CsY2H7 (space group Cmmm) by hybrid DFT (HSE06) => calculated band gap 3.46 eV
monoclinic Zn₂Pd₃NiCa₄ (space group C2) by PET-OMat-S (machine-learned potential) (remark: without LO-TO splitting) => top optical phonon 204 cm⁻¹
tetragonal Al₄Cu₃Pt (space group P4/mmm) by MACE-MPA-0 (machine-learned potential) => energy of formation -0.37 eV per atom
hexagonal GaTi₄C₂Se (space group P6̄m2) by DFT (r2SCAN) => volume 13.6 Å³ per atom